tetragonal SrNiSiN in P4/nmm / DFT (r2SCAN) / plasma frequency: 3.03 eV / rms Fermi velocity: 4.00 ×10⁵ m/s / resistivity times mean free path: 23.0 ×10⁻¹⁶ Ω m² / lowest plasma frequency: 1.87 eV / highest plasma frequency: 3.47 eV / resistivity times mean free path along best axis: 18.0 ×10⁻¹⁶ Ω m²
C15 Laves phase CeRh2 / DFT (r2SCAN) / plasma frequency: 2.78 eV / rms Fermi velocity: 2.00 ×10⁵ m/s / resistivity times mean free path: 16.3 ×10⁻¹⁶ Ω m² / spin polarisation of current: -27 %
tetragonal Sc-Cu-Zn compound ScCu5Zn2 in P4/mmm / DFT (r2SCAN) / plasma frequency: 5.93 eV / rms Fermi velocity: 6.50 ×10⁵ m/s / resistivity times mean free path: 9.47 ×10⁻¹⁶ Ω m² / lowest plasma frequency: 5.92 eV / highest plasma frequency: 5.94 eV / resistivity times mean free path along best axis: 9.17 ×10⁻¹⁶ Ω m²
tetragonal Pd5AlGe (palladium aluminum germanide) in P4/mmm / DFT (r2SCAN) / plasma frequency: 5.32 eV / rms Fermi velocity: 8.03 ×10⁵ m/s / resistivity times mean free path: 14.6 ×10⁻¹⁶ Ω m² / lowest plasma frequency: 5.03 eV / highest plasma frequency: 5.86 eV / resistivity times mean free path along best axis: 12.2 ×10⁻¹⁶ Ω m²
monoclinic CaMoB3 (calcium molybdenum boride) in P21/m / DFT (r2SCAN) / plasma frequency: 3.10 eV / rms Fermi velocity: 4.24 ×10⁵ m/s / resistivity times mean free path: 22.9 ×10⁻¹⁶ Ω m² / lowest plasma frequency: 2.46 eV / highest plasma frequency: 3.69 eV / resistivity times mean free path along best axis: 16.1 ×10⁻¹⁶ Ω m²
La2TiRh4Sb3 in P-4m2 / DFT (r2SCAN) / plasma frequency: 2.60 eV / rms Fermi velocity: 2.99 ×10⁵ m/s / resistivity times mean free path: 23.6 ×10⁻¹⁶ Ω m² / lowest plasma frequency: 2.13 eV / highest plasma frequency: 2.81 eV / resistivity times mean free path along best axis: 19.6 ×10⁻¹⁶ Ω m²
tetragonal HfTiGe2Sb2 in P4mm / DFT (r2SCAN) / plasma frequency: 4.19 eV / rms Fermi velocity: 6.10 ×10⁵ m/s / resistivity times mean free path: 18.1 ×10⁻¹⁶ Ω m² / lowest plasma frequency: 2.43 eV / highest plasma frequency: 4.83 eV / resistivity times mean free path along best axis: 13.8 ×10⁻¹⁶ Ω m²
VFeRh2 in I4/mmm / DFT (r2SCAN) / plasma frequency: 4.80 eV / rms Fermi velocity: 3.76 ×10⁵ m/s / resistivity times mean free path: 8.61 ×10⁻¹⁶ Ω m² / lowest plasma frequency: 4.73 eV / highest plasma frequency: 4.93 eV / resistivity times mean free path along best axis: 8.21 ×10⁻¹⁶ Ω m²
orthorhombic Sr-Bi compound Sr2Bi3 in Immm / r2SCAN+rVV10 / plasma frequency: 4.44 eV / rms Fermi velocity: 7.61 ×10⁵ m/s / resistivity times mean free path: 21.8 ×10⁻¹⁶ Ω m² / lowest plasma frequency: 1.21 eV / highest plasma frequency: 6.85 eV / resistivity times mean free path along best axis: 9.98 ×10⁻¹⁶ Ω m²
orthorhombic Ba-Pt-Zn compound BaPtZn3 in Imma / DFT (r2SCAN) / plasma frequency: 2.74 eV / rms Fermi velocity: 3.21 ×10⁵ m/s / resistivity times mean free path: 23.6 ×10⁻¹⁶ Ω m² / lowest plasma frequency: 2.26 eV / highest plasma frequency: 3.02 eV / resistivity times mean free path along best axis: 18.5 ×10⁻¹⁶ Ω m²
Nb4InC2N in P-6m2 / DFT (r2SCAN) / plasma frequency: 4.40 eV / rms Fermi velocity: 5.18 ×10⁵ m/s / resistivity times mean free path: 13.8 ×10⁻¹⁶ Ω m² / lowest plasma frequency: 2.68 eV / highest plasma frequency: 5.05 eV / resistivity times mean free path along best axis: 10.8 ×10⁻¹⁶ Ω m²
orthorhombic La4ZnGaN (lanthanum zinc gallium nitride) in Cmcm / DFT (r2SCAN) / plasma frequency: 1.38 eV / rms Fermi velocity: 2.98 ×10⁵ m/s / resistivity times mean free path: 83.0 ×10⁻¹⁶ Ω m² / lowest plasma frequency: 1.21 eV / highest plasma frequency: 1.65 eV / resistivity times mean free path along best axis: 67.5 ×10⁻¹⁶ Ω m²
tetragonal KTcP (potassium technetium phosphide) in P4/nmm / r2SCAN+rVV10 / plasma frequency: 3.31 eV / rms Fermi velocity: 4.17 ×10⁵ m/s / resistivity times mean free path: 19.9 ×10⁻¹⁶ Ω m² / lowest plasma frequency: 1.71 eV / highest plasma frequency: 3.87 eV / resistivity times mean free path along best axis: 15.0 ×10⁻¹⁶ Ω m²
cubic LuRh3B (lutetium rhodium boride) in Pm-3m / DFT (r2SCAN) / plasma frequency: 3.48 eV / rms Fermi velocity: 3.21 ×10⁵ m/s / resistivity times mean free path: 14.2 ×10⁻¹⁶ Ω m² / spin polarisation of current: -27 %
orthorhombic Nb-Ru-Zn compound Nb5Ru6Zn in Cmmm / DFT (r2SCAN) / plasma frequency: 3.50 eV / rms Fermi velocity: 2.82 ×10⁵ m/s / resistivity times mean free path: 12.9 ×10⁻¹⁶ Ω m² / lowest plasma frequency: 3.27 eV / highest plasma frequency: 3.79 eV / resistivity times mean free path along best axis: 11.4 ×10⁻¹⁶ Ω m²
orthorhombic Fe-Sn compound Fe3Sn2 in Pnma / DFT (r2SCAN) / plasma frequency: 3.72 eV / rms Fermi velocity: 4.38 ×10⁵ m/s / resistivity times mean free path: 20.7 ×10⁻¹⁶ Ω m² / lowest plasma frequency: 3.47 eV / highest plasma frequency: 4.03 eV / resistivity times mean free path along best axis: 19.5 ×10⁻¹⁶ Ω m²
SrAg2Al in R-3m / DFT (r2SCAN) / plasma frequency: 5.95 eV / rms Fermi velocity: 8.50 ×10⁵ m/s / resistivity times mean free path: 12.8 ×10⁻¹⁶ Ω m² / lowest plasma frequency: 3.01 eV / highest plasma frequency: 6.97 eV / resistivity times mean free path along best axis: 9.72 ×10⁻¹⁶ Ω m²
cubic La3InB (lanthanum indium boride) in Pm-3m / DFT (r2SCAN) / plasma frequency: 3.32 eV / rms Fermi velocity: 3.61 ×10⁵ m/s / resistivity times mean free path: 17.1 ×10⁻¹⁶ Ω m²
tetragonal Hf-Rh-In compound Hf4RhIn in P4/mmm / DFT (r2SCAN) / plasma frequency: 3.81 eV / rms Fermi velocity: 4.51 ×10⁵ m/s / resistivity times mean free path: 16.4 ×10⁻¹⁶ Ω m² / lowest plasma frequency: 2.24 eV / highest plasma frequency: 4.40 eV / resistivity times mean free path along best axis: 12.5 ×10⁻¹⁶ Ω m²
cubic Fe-W-Al compound Fe2WAl in Fm-3m / DFT (r2SCAN) / plasma frequency: 4.04 eV / rms Fermi velocity: 4.72 ×10⁵ m/s / resistivity times mean free path: 15.2 ×10⁻¹⁶ Ω m²
orthorhombic Ta-Rh-Au compound TaRhAu2 in Pmma / DFT (r2SCAN) / plasma frequency: 3.45 eV / rms Fermi velocity: 5.19 ×10⁵ m/s / resistivity times mean free path: 23.3 ×10⁻¹⁶ Ω m² / lowest plasma frequency: 1.43 eV / highest plasma frequency: 4.28 eV / resistivity times mean free path along best axis: 14.8 ×10⁻¹⁶ Ω m²
hexagonal La-Mg-Zn compound LaMg2Zn3 in P6/mmm / DFT (r2SCAN) / plasma frequency: 4.16 eV / rms Fermi velocity: 5.83 ×10⁵ m/s / resistivity times mean free path: 17.4 ×10⁻¹⁶ Ω m² / lowest plasma frequency: 3.99 eV / highest plasma frequency: 4.47 eV / resistivity times mean free path along best axis: 15.2 ×10⁻¹⁶ Ω m²
orthorhombic Sr-Ag-Au compound Sr3Ag3Au8 in Immm / DFT (r2SCAN) / plasma frequency: 4.37 eV / rms Fermi velocity: 7.85 ×10⁵ m/s / resistivity times mean free path: 21.1 ×10⁻¹⁶ Ω m² / lowest plasma frequency: 3.57 eV / highest plasma frequency: 5.31 eV / resistivity times mean free path along best axis: 14.7 ×10⁻¹⁶ Ω m²
monoclinic Ni-Cu compound NiCu in C2/m / DFT (r2SCAN) / plasma frequency: 4.56 eV / rms Fermi velocity: 3.91 ×10⁵ m/s / resistivity times mean free path: 9.81 ×10⁻¹⁶ Ω m² / lowest plasma frequency: 3.82 eV / highest plasma frequency: 5.21 eV / resistivity times mean free path along best axis: 7.14 ×10⁻¹⁶ Ω m²